PBEsol0 gives HP1-silicon(IV) sulfide (P21/c, #14) (uniaxial strain ε = -2.4% along [001]) a calculated band gap of 4.94 eV.